Computed values

[r2SCAN on r2SCAN+rVV10 geometries] α-cristobalite SiO2(101) surface with 4.9 single silanol groups per nm², C atom (in C4H10AlO4; bonded to 2 H, O and Al) of the adsorbed product of the step O-AlMe(OiPr)* + O3 → O-Al(OiPr)(CH2-OOOH)* (earlier: AlMe2(OiPr) monomer binds at O-H and loses Me as CH4), adsorbate coverage of 0.61 per nm² (remark: the product may have lower forms): Bader atomic charge q(C) in the electronic ground state = -0.23 e, atoms-in-molecules (AIM) charge on C with the core vacancy present and its charge counted = -0.83 e, number of electrons gained by the adsorbate on core-hole formation from Bader analysis, which overestimates the charge transfer = 0.11
[RPBE//rev-vdW-DF2] CH2* → CH* + H* on Ru(0001): activation barrier relative to the adsorbed reactant = 0.07 eV